Simulation summary

## NiFePd2O4 (C2/m)
r2SCAN meta-GGA results
magnetic moment: 0.73 μB per atom

## Ag3Co (P-6m2), +2% biaxial strain in the (0001) plane
DFT (PBE) results
magnetic moment: 0.46 μB per atom

## VAuOSe (Pmm2)
WC results
magnetic moment: 0.17 μB per atom

## NiMnP (P-62m), +1.6% biaxial strain in the (10-10) plane
DFT-LDA results
magnetic moment: 0.79 μB per atom